[r²SCAN] CsCl-type ruthenium monosilicide, dilute limit of Pt doping: E_sol(Pt_Ru) = 0.81 eV, heat of solution of platinum on the ruthenium sublattice at the solubility limit = 1.81 eV, ΔV per Pt-for-Ru substitution = 4.3 Å3